1. amorphous HfO2 with 6.7 OH per nm², one impact of a neutral 25 eV Ar atom, θ = 0° from the surface normal, impact parameter b = 1.81 Å (H, depth 0.8 Å) and 1.95 Å (O, depth 1.2 Å), T_slab = 0 K, depth = 0 at the topmost host atom, negative above: r2SCAN molecular dynamics (remark: the total energy wasn't well conserved; one trajectory, not a mean; a learned potential made the glass) E_k(slab) after 176.4 fs 6.93 eV, E_k(slab) after 216.9 fs 6.22 eV
2. clean Si(100) (p(2×2), buckled dimers), one impact of a neutral 25 eV Kr atom, at normal incidence, aiming point 0.1 Å from the highest Si atom, line of incidence 0.10 Å from surface Si and 1.82 Å from Si at a depth of 1.4 Å, substrate at 0 K, depths relative to the highest substrate atom, positive into the substrate: r2SCAN molecular dynamics (remark: one trajectory, not a mean) E_k(slab) after 610.3 fs 5.07 eV